the reaction SiF3CH3* → SiF2CH3* + F* on Si-terminated TaSi2(10-12) by optB88-vdW//rev-vdW-DF2 (remark: not checked against measurements) → reaction energy relative to isolated adsorbed species, without coadsorbate interactions 0.05 eV
amorphous SiO₂ with an areal OH density of 4.1 groups/nm², reaction O-H* + O-SiH2(NEt2)* → (O)2SiH2* + HNEt2 (later ligand exchange; following O-H* + SiH2(NEt2)2 → O-SiH2(NEt2)* + HNEt2; the grafted Si is bonded to one O of the surface), in-plane supercell area 1.45 nm² by HSE06-D3(BJ)//r2SCAN+rVV10 (remark: not checked against measurements; may be largely strain; one patch of a glass that a learned potential made) → ΔE_rxn (separated products) 0.33 eV, energy of reaction to the adsorbed products (desorption not included) -0.25 eV, E_des (product) 0.58 eV
Zn(C₂H₅)* + H* → Zn* + C₂H₆* on the Ir(111) surface by RPBE//rev-vdW-DF2 (remark: this method puts whole depositions too far uphill) → reaction energy relative to isolated adsorbed species, without coadsorbate interactions 0.07 eV
elementary step cyclo[CCH(O)CHCHCHCH]* + O* -> cyclo[CCCH(O)CHCHCH]* + OH* on the Ru(10-11) surface by RPBE//rev-vdW-DF2 (remark: not checked against measurements) → reaction energy relative to isolated adsorbed species, without coadsorbate interactions 0.60 eV